First-principles data

r2SCAN predicts that CaCo5 (space group P6/mmm) has an energy of formation of 0.1 eV per atom.
r2SCAN gives Ti2Cu5In (space group R-3m) an energy of formation of -0.1 eV per atom.
r2SCAN gives LuCoSi3 (space group Cmmm) an energy of formation of -0.6 eV per atom.
r2SCAN gives tetragonal WO3 (space group P4/ncc) an energy of formation of -2.3 eV per atom. Experimentally, WO3 (monoclinic, P21/c) has a formation enthalpy of -842.7 kJ/mol (298 K).
r2SCAN gives RbLuCdF6 (space group P-3) an energy of formation of -3.4 eV per atom.
r2SCAN gives NiMnTe (space group P4/nmm) an energy of formation of -0.2 eV per atom.
r2SCAN gives FeCr2O4 (space group I41/amd) an energy of formation of -2.1 eV per atom. Experiment gives FeCr2O4 (chromite, Fd-3m) a formation enthalpy of -1444.7 kJ/mol, or -2.139 eV/atom (298 K).
r2SCAN predicts that LiAgIn2Se4 (space group I-4) has an energy of formation of -0.8 eV per atom.